Simulation summary

tetragonal Zn4P2IBr (No. 82); GGA-PBEsol; shear modulus (Hill average) 19.08 GPa; Young's modulus (Hill average) 50.32 GPa; elastic constant C11 60.41 GPa; elastic constant C12 37.19 GPa; elastic constant C13 37.96 GPa
Ni6AlAs (P4/mmm); PET-OMat-S (machine-learned potential); elastic constant C44 104.6 GPa; Poisson's ratio (Hill average) 0.297; longitudinal speed of sound in a polycrystal 5.992 km/s; transverse speed of sound in a polycrystal 3.218 km/s; elastic Debye temperature 476.4 K